* MgZn<sub>2</sub>Cd<sub>3</sub>O<sub>6</sub> (space group Cm, No. 8): r²SCAN (remark: doubtful: it includes the strain energy of another functional's geometry) ΔH<sub>f</sub> -1.60 eV/atom
* In<sub>2</sub>CS (space group P3m1, No. 156): r2SCAN+SOC (remark: doubtful: it includes the strain energy of another functional's geometry) ΔH<sub>f</sub> 0.09 eV/atom
* ordered Sn<sub>0.125</sub>Si<sub>0.875</sub>C (space group Pm, No. 6): LAK (remark: doubtful: it includes the strain energy of another functional's geometry) ΔH<sub>f</sub> -0.09 eV/atom
* lithium bismuthate (LiBiO<sub>3</sub>) (space group R-3, No. 148): PBE+D3(BJ) (remark: doubtful: it includes the strain energy of another functional's geometry) ΔH<sub>f</sub> -1.27 eV/atom
* WMoSeTe<sub>3</sub> (space group C2/m, No. 12): rev-vdW-DF2 ΔH<sub>f</sub> -0.26 eV/atom
* RuIr2NiAl4 (space group Pmmm): PBE ΔH<sub>f</sub> -0.84 eV/atom
* Pd4GeSi3 (space group Pm): WC (remark: doubtful: it includes the strain energy of another functional's geometry) ΔH<sub>f</sub> -0.56 eV/atom
* AlGa<sub>3</sub>P<sub>2</sub>Br<sub>2</sub>, 2D form: PBEsol ΔH<sub>f</sub> -0.38 eV/atom
* Hf3TiC2N2 (space group P4mm): PET-OMAD-S (machine-learned potential) ΔH<sub>f</sub> -1.48 eV/atom
* TaNbC2 (space group P4/mmm): PBEsol ΔH<sub>f</sub> -0.66 eV/atom
* Cs<sub>3</sub>RbCl<sub>2</sub>Br<sub>2</sub> (space group I4/mmm, No. 139): PBE ΔH<sub>f</sub> -1.93 eV/atom
* TiNbMn<sub>2</sub>Fe<sub>2</sub> (space group Cmc2<sub>1</sub>, No. 36): LDA ΔH<sub>f</sub> -0.32 eV/atom
* BST50 (BaSrTi<sub>2</sub>O<sub>6</sub>) (space group Fm-3m, No. 225): PBEsol ΔH<sub>f</sub> -3.24 eV/atom
* KTl<sub>2</sub>Bi (space group Fm-3m, No. 225): revPBE (remark: doubtful: it includes the strain energy of another functional's geometry) ΔH<sub>f</sub> -0.19 eV/atom
* PbSiGe<sub>2</sub> (space group P3m1, No. 156): PBEsol ΔH<sub>f</sub> 0.27 eV/atom
* Rb2Se3 (space group Cmc21): PBE+D3 (remark: doubtful: it includes the strain energy of another functional's geometry) ΔH<sub>f</sub> -0.98 eV/atom
* In<sub>2</sub>Ga<sub>3</sub>AlN<sub>6</sub> (space group Cm, No. 8): RPBE (remark: doubtful: it includes the strain energy of another functional's geometry) ΔH<sub>f</sub> -0.18 eV/atom
* Ag<sub>2</sub>GeS<sub>3</sub> (space group Cmc2<sub>1</sub>, No. 36): PBE ΔH<sub>f</sub> -0.23 eV/atom [experiment: formation enthalpy -198 kJ/mol (298 K, EMF)]
* antimony sulfide iodide (SbSI) (space group Pnma, No. 62): PET-OMat-S+D3(BJ) (machine-learned potential) ΔH<sub>f</sub> -0.55 eV/atom [experiment: SbSI (phase not stated): formation enthalpy -25.4 kcal/mol (vapour pressure measurement)]
* InGaSeTe (space group Cm, No. 8), 2D form, 1 monolayer: rev-vdW-DF2 ΔH<sub>f</sub> -0.23 eV/atom
* SnBiSbTe4 (space group R-3m), sheet, 1 layer: r2SCAN+rVV10 ΔH<sub>f</sub> -0.18 eV/atom
* GaAl<sub>2</sub>As<sub>3</sub> (space group Imm2, No. 44): PET-OMat-S+D3(BJ) (machine-learned potential) ΔH<sub>f</sub> -0.37 eV/atom
* ZrSnS<sub>4</sub> (space group P2/m, No. 10): LDA (remark: doubtful: it includes the strain energy of another functional's geometry) ΔH<sub>f</sub> -1.03 eV/atom
* W<sub>2</sub>Mo<sub>2</sub>Se<sub>3</sub>Te<sub>5</sub> (space group Pm, No. 6): vdW-DF (remark: doubtful: it includes the strain energy of another functional's geometry) ΔH<sub>f</sub> -0.17 eV/atom
* SnGeS2Se2 (space group Pm), sheet, 1 layer: r2SCAN+rVV10 (remark: doubtful: it includes the strain energy of another functional's geometry) ΔH<sub>f</sub> -0.29 eV/atom
* ordered Si<sub>2.5</sub>Ge<sub>0.5</sub>N<sub>4</sub> (space group Pm, No. 6): PBEsol ΔH<sub>f</sub> -1.03 eV/atom
* barium disilicide (BaSi<sub>2</sub>) (space group P6/mmm, No. 191): r2SCAN+SOC (remark: doubtful: it includes the strain energy of another functional's geometry) ΔH<sub>f</sub> -0.38 eV/atom [experiment: BaSi2 (Pnma): formation enthalpy -0.529 eV/atom (298 K)]
* In<sub>5</sub>GaAs<sub>3</sub>Sb<sub>3</sub> (space group Pm, No. 6): PET-MAD-S 1.6 (machine-learned potential) ΔH<sub>f</sub> -0.28 eV/atom
* 2H-tin(IV) sulfide: PBE+D3(BJ) ΔH<sub>f</sub> -0.54 eV/atom [experiment: formation enthalpy -40 kcal/mol (298 K)]
* Zr<sub>2</sub>S<sub>2</sub>SeTe (space group Pm, No. 6), 2D form, 1 monolayer: MACE-MPA-0 (machine-learned potential) (remark: doubtful: it includes the strain energy of another functional's geometry) ΔH<sub>f</sub> -1.32 eV/atom
* NaLaHfZrO<sub>6</sub> (space group Cm, No. 8): PBEsol ΔH<sub>f</sub> -3.33 eV/atom
* ScBi<sub>2</sub>SbTe<sub>6</sub> (space group Cm, No. 8): PET-MAD-S 1.6+D3(BJ) (machine-learned potential) ΔH<sub>f</sub> -0.54 eV/atom